First-principles data

* monoclinic Nb$_2$Mo$_3$Se$_{10}$ in No. 8, under biaxial strain of -3.6% in the (001) plane: r²SCAN+D3(BJ) density of electronic states g(E) within roughly 0.4 eV on either side of the Fermi level 0.278 states/eV per atom, E$_{strain}$ 23.23 meV atom⁻¹, average in-plane stress (σ$_{xx}$ + σ$_{yy}$)/2 (tensile > 0) -5.433 GPa
* tetragonal TiPt$_9$Cu$_2$ in No. 139, I4/mmm atomic arrangement with 67% mixed pairs: MACE-MPA-0 (machine-learned potential) Hill shear modulus 84.38 GPa, aggregate Young's modulus Y (VRH) 224.6 GPa, frequency of the highest optical mode at Γ in the computed cell 216.3 1/cm, energy relative to the ordered P4/mmm structure 15.76 meV atom⁻¹, Poisson's ratio (Voigt–Reuss–Hill average) 0.331, longitudinal sound speed in the polycrystalline material 4.326 km/s
* rhombohedral Al$_7$P$_2$AsSb$_4$ in No. 160: MS1 theoretical min. direct gap 0.956 eV
* trigonal RbAlSe$_2$O$_8$ in No. 164, at a pressure of 4 GPa: B1WC theoretical band gap 4.95 eV
* cubic RaCaScBiO$_6$ in No. 216: HSE06 theoretical min. direct gap 3.720 eV
* NaNdO2 in R-3m: SevenNet-l3i5 (machine-learned potential) lowest zone-center optical phonon frequency (negative if imaginary) 103.4 1/cm
* monoclinic C$_8$H$_7$SbO$_2$ in No. 4: rVV10 theoretical band gap 1.94 eV
* orthorhombic Sn$_2$Si$_4$C$_3$Ge$_3$ in No. 25, under biaxial strain of +2% in the (010) plane: AM05 density of electronic states g(E) within roughly 0.4 eV on either side of the Fermi level 0.038 states/eV per atom
* monoclinic NaHS in No. 11: HSE06 theoretical band gap 4.35 eV
* BaCuPb2 in Cmcm: PBEsol density of electronic states g(E) within roughly 0.2 eV on either side of the Fermi level 0.486 states/eV per atom, Hill shear modulus 22.19 GPa, aggregate Young's modulus Y (VRH) 57.13 GPa, Poisson's ratio (Voigt–Reuss–Hill average) 0.287, longitudinal sound speed in the polycrystalline material 2.882 km/s, shear sound speed (polycrystalline) 1.575 km/s
* tetragonal Y$_4$AlSb$_5$ in No. 87: PBEsol cell volume per atom 27.8 A^3/atom
* monoclinic GaAl$_2$P$_3$ in No. 9, -2% uniaxial deformation along [100]: PBEsol+D3(BJ) theoretical band gap 1.23 eV